Simulation summary

In the lab, Kr (solid, Fm-3m) shows a refractive index of 1.346 (at 546.1 nm, solid at the triple point). With HSE12+SOC, we obtain for Kr [Fm-3m] an onset of strong absorption (10 per μm) of 9.341 eV, a reflectance at 589 nm of 3.075 %, a refractive index at 589 nm of 1.425, an extinction coefficient at 589 nm of 0.000, a refractive index at 193 nm of 1.514 and an extinction coefficient at 193 nm of 0.000.

Calculations on 2H-WTe₂ (uniaxially strained by +1.5% along [11-20], zero transverse strain) with rev-vdW-DF2 (remark: doubtful) yield an onset of strong absorption (10 per μm) of 1.358 eV.

Calculations on MgZnC (magnesium zinc carbide) [P4₂22] with hybrid DFT (HSE06) yield an onset of strong absorption (10 per μm) of 2.771 eV, a reflectance at 589 nm of 26.79 %, a refractive index at 589 nm of 3.129, an extinction coefficient at 589 nm of 0.217, a refractive index at 193 nm of 2.426 and an extinction coefficient at 193 nm of 2.080.

Experimentally, BaF2 (Fm-3m) at ambient pressure has a refractive index of 1.46 (infrared window material). With DFT (r2SCAN), we obtain for hexagonal BaF₂ (at p = 12 GPa) an onset of strong absorption (10 per μm) of 8.030 eV, a reflectance at 589 nm of 6.549 %, a refractive index at 589 nm of 1.688, an extinction coefficient at 589 nm of 0.000, a refractive index at 193 nm of 1.854 and an extinction coefficient at 193 nm of 0.000.

With ωB97X, we obtain for Cs5AuO2Te [P4/mmm] (+1.5% uniaxial strain along [001], other dimensions held) an onset of strong absorption (10 per μm) of 7.339 eV, a reflectance at 589 nm of 5.828 %, a refractive index at 589 nm of 1.637, an extinction coefficient at 589 nm of 0.000, a refractive index at 193 nm of 1.899 and an extinction coefficient at 193 nm of 0.002.

Calculations on GeCl3 [R-3] (at 1 GPa) with PBEsol0 yield an onset of strong absorption (10 per μm) of 5.596 eV and an extinction coefficient at 589 nm of 0.000.

With DFT (r2SCAN), we obtain for Mg3S2Se [P63mc] (at 2 GPa) an onset of strong absorption (10 per μm) of 5.125 eV, a reflectance at 589 nm of 12.87 %, a refractive index at 589 nm of 2.119, an extinction coefficient at 589 nm of 0.000, a refractive index at 193 nm of 2.912 and an extinction coefficient at 193 nm of 1.661.

Experimentally, unstrained AgGaSe2 (chalcopyrite, I-42d) has a refractive index of 2.6 (mid-infrared). With DFT (r2SCAN), we obtain for AgGaSe₂ (silver gallium selenide) [P4₂/m] (using the AuGaSe₂ cell parameters) an onset of strong absorption (10 per μm) of 3.206 eV, a reflectance at 589 nm of 18.27 %, a refractive index at 589 nm of 2.493, an extinction coefficient at 589 nm of 0.000, a refractive index at 193 nm of 2.056 and an extinction coefficient at 193 nm of 1.921.

Calculations on Mg₂HgMnTe₄ (magnesium mercury manganese telluride) [P3m1] with hybrid DFT (HSE06) (remark: not the ground state) yield an onset of strong absorption (10 per μm) of 3.136 eV, a reflectance at 589 nm of 20.56 %, a refractive index at 589 nm of 2.626, an extinction coefficient at 589 nm of 0.271, a refractive index at 193 nm of 2.051 and an extinction coefficient at 193 nm of 2.124.

Calculations on Sr4TaNbN2O6 [Amm2] with DD-PBE0 yield an onset of strong absorption (10 per μm) of 4.050 eV, a reflectance at 589 nm of 18.77 %, a refractive index at 589 nm of 2.495, an extinction coefficient at 589 nm of 0.264, a refractive index at 193 nm of 2.155 and an extinction coefficient at 193 nm of 1.264.

Calculations on Zn₃GeO₄ [P1] with DFT (r2SCAN) yield an onset of strong absorption (10 per μm) of 3.001 eV, a reflectance at 589 nm of 14.26 %, a refractive index at 589 nm of 2.213, an extinction coefficient at 589 nm of 0.000, a refractive index at 193 nm of 1.630 and an extinction coefficient at 193 nm of 0.843.

With rMGGAC, we obtain for AlGa₃Se₃S [P3m1] (at p = 4.5 GPa) an onset of strong absorption (10 per μm) of 3.522 eV, a reflectance at 589 nm of 21.45 %, a refractive index at 589 nm of 2.726, an extinction coefficient at 589 nm of 0.000, a refractive index at 193 nm of 2.590 and an extinction coefficient at 193 nm of 2.374.

Experimentally, PbO (Pbcm) has a refractive index of 2.61 (massicot, at 589 nm). Calculations on beta-PbO [Pbcm] with DD-RSH-CAM yield an onset of strong absorption (10 per μm) of 3.723 eV, a reflectance at 589 nm of 18.81 %, a refractive index at 589 nm of 2.532, an extinction coefficient at 589 nm of 0.000, a refractive index at 193 nm of 1.966 and an extinction coefficient at 193 nm of 1.635.

Calculations on Na₄AlGaF₁₀ (sodium aluminum gallium fluoride) [C2/m] (under +1.8% shear between [100] and [010]) with DFT (r2SCAN) yield an onset of strong absorption (10 per μm) of 7.979 eV, a reflectance at 589 nm of 2.086 %, a refractive index at 589 nm of 1.338, an extinction coefficient at 589 nm of 0.000, a refractive index at 193 nm of 1.427 and an extinction coefficient at 193 nm of 0.000.

Calculations on chalcopyrite CuBSe2 [I-42d] with DD-r2SCANH yield an onset of strong absorption (10 per μm) of 3.370 eV, a reflectance at 589 nm of 25.64 %, a refractive index at 589 nm of 3.051, an extinction coefficient at 589 nm of 0.000, a refractive index at 193 nm of 2.607 and an extinction coefficient at 193 nm of 1.141.

Calculations on AgAlO₂ (silver aluminum oxide) [P6₃/mmc] (biaxial ε_∥ = -1.2%, (11-20) plane) with hybrid DFT (HSE06) yield an onset of strong absorption (10 per μm) of 4.135 eV, a reflectance at 589 nm of 13.25 %, a refractive index at 589 nm of 2.145, an extinction coefficient at 589 nm of 0.000, a refractive index at 193 nm of 1.755 and an extinction coefficient at 193 nm of 1.383.